First-principles data

1. TiSc₂O [P6₃/mmc]: DFT (r2SCAN) formation energy -1.56 eV per atom
2. InAlTi₆N₂ [Fm-3m]: OFR2 volume 14.1 Å³ per atom
3. RbK4AuAs2 [R-3m]: vdW-DF-cx (remark: doubtful) hole mass (harmonic mean over directions) 0.847 m_e
4. In₃ScSe₆ [R3]: TASK hole mass (harmonic mean over directions) 0.816 m_e
5. Cd₃BeS₄ [I-42m]: GW (G₀W₀@r2SCAN) computed band gap 2.96 eV
6. Al₂ZnCu₄Hf [P4/mmm]: SG4 volume 13.7 Å³ per atom
7. GaCo₂Y₃ [P4/mmm], -2.25% (001) biaxial strain, out-of-plane dimension fixed: hybrid DFT (HSE06) (remark: without LO-TO splitting) highest zone-center phonon frequency 194 cm⁻¹
8. AlIn₃PNSb₂ [Pm]: MACE-MPA-0 (machine-learned potential) (remark: doubtful: the cell and its end members may not have kept one structure) energy of mixing from In3AlP2Sb2 and In3AlN2Sb2 in the Pm structure 61.01 meV/atom
9. InAgAuPd [I-4m2], -2.4% biaxial strain parallel to (100): DFT (PBEsol) computed band gap 0.00 eV
10. Fe3PtB2 [Fmm2], on the lattice of Fe3NiB2: DFT (PBEsol) net magnetic moment 0.89 μB per atom
11. AlNiRuMg [F-43m]: hybrid DFT (HSE06) density of states within about 0.2 eV of the Fermi level 0.278 states/eV per atom, mean Fermi velocity 8.282 10⁵ m/s, shear modulus (Hill average) 97.41 GPa, Young's modulus (Hill average) 242.5 GPa, elastic constant C11 272.0 GPa, elastic constant C12 101.4 GPa
12. PbAlLa₂ [Amm2]: MACE-MPA-0 (machine-learned potential) (remark: without LO-TO splitting) highest zone-center phonon frequency 201 cm⁻¹
13. In₂NaI₂Cl [C2/c]: DFT (r2SCAN) hole mass (harmonic mean over directions) 0.703 m_e, highest zone-centre vibration of the computed cell 206.3 cm⁻¹
14. RhAuCuZn [Pmmm]: rMS-RPBEl volume 13.9 Å³ per atom
15. tungsten dioxide (WO₂) [Fm-3m]: hybrid DFT (HSE06) (remark: without LO-TO splitting) highest zone-center phonon frequency 524 cm⁻¹
16. Ni₃CrS₄ [P-43m]: r2SCAN+rVV10 formation energy -0.62 eV per atom
17. GaVO₃ [R-3]: hybrid DFT (HSE06) (remark: without LO-TO splitting) highest zone-center phonon frequency 710 cm⁻¹
18. HfSrF₆ [Fm-3m]: DFT (r2SCAN) mean electron effective mass 0.66 electron masses
19. sodium yttrium oxide (NaYO₂) [P6₃/mmc], +2% strain applied along the [11-20] axis: DFT (r2SCAN) lattice constant a 3.394 Å, lattice constant c 11.23 Å, density 4.211 g/cm³, mean distance to the nearest neighbour 2.337 Å, shortest distance from O to its first shell of neighbours 2.277 Å, longest distance from O to its first shell of neighbours 2.591 Å
20. ScKTe₂ [P-3m1]: MS2 computed smallest direct gap 1.570 eV
21. InAlAsSb [P-4m2]: PET-MAD-S 1.6 (machine-learned potential) volume 28.7 Å³ per atom
22. Cs₅HBrF₃ [Cm]: DFT (PBEsol) volume 31.3 Å³ per atom
23. AgAuTi₄ [P4/mmm]: AM05 density of states within about 0.2 eV of the Fermi level 0.598 states/eV per atom
24. Bi₃Ga₂AlRb₃H₃ [R3]: DFT (r2SCAN) volume 28.0 Å³ per atom
25. AuAg₂Pd₆Mg₃ [C2/m], +1.6% biaxial strain parallel to (001): DFT (r2SCAN) density of states within about 0.4 eV of the Fermi level 0.325 states/eV per atom, energy relative to the unstrained cell 5.752 meV/atom, mean in-plane stress, positive in tension 3.511 GPa
26. ScGaRb₂O₄ [P2/m]: r2SCAN+D3(BJ) formation energy -2.39 eV per atom
27. AgRu₄Nb₃ [I4/mmm], with the lattice vectors of Nb₃Ru₄Cu: DFT (r2SCAN) density of states within about 0.2 eV of the Fermi level 0.333 states/eV per atom
28. VZn₂O₄ [Fd-3m]: PBEsol+DMFT largest lasting moment of a d shell in the paramagnet 0.970 μB, largest instantaneous moment of a d shell 1.550 μB
29. CaGeF₆ [R-3]: DFT (PBEsol) static dielectric constant 5.1
30. PtAl₂BaSi [I4mm], with the lattice vectors of BaMg₂PtSi: DFT (r2SCAN) resistivity times mean free path, ρλ (along c) 23.56 10⁻¹⁶ Ω m²
31. Zn5Se4Te [I-4m2], -2% biaxial strain in the (100) plane: DFT (PBEsol) (remark: without LO-TO splitting) highest zone-center phonon frequency 238 cm⁻¹
32. LuGeNO2 [Imma]: DD-r2SCANH computed band gap 3.24 eV